LDA against the same mixture relaxed again gives hexagonal InNi2 (space group P63/mmc) (compare: mixture) a ΔE_LDA vs. competing-phase mixture of 96 meV/atom. LDA against the same mixture relaxed again gives LaMgGeSi (space group I41/amd) (compare: mixture) a ΔE_LDA vs. competing-phase mixture of -41 meV/atom. LDA against the same mixture relaxed again gives CuPdMg3 (space group Cmcm) (compare: mixture) a ΔE_LDA vs. competing-phase mixture of 49 meV/atom. LDA against the same mixture relaxed again predicts that Pt7Mg12Sr2 (space group P-6) (compare: mixture) has a ΔE_LDA vs. competing-phase mixture of 8 meV/atom. LDA against the same mixture relaxed again gives Ni2Si3 (space group P63/mmc) (compare: mixture) a ΔE_LDA vs. competing-phase mixture of 14 meV/atom. LDA against the same mixture relaxed again predicts that MoSr4O6 (space group R-3c) (compare: mixture) has a ΔE_LDA vs. competing-phase mixture of 66 meV/atom. LDA against the same mixture relaxed again gives Ti5AuN4 (space group R-3m) (compare: mixture) a ΔE_LDA vs. competing-phase mixture of 32 meV/atom. LDA against the same mixture relaxed again predicts that ZnSr2Li (space group Amm2) (compare: mixture) has a ΔE_LDA vs. competing-phase mixture of 57 meV/atom.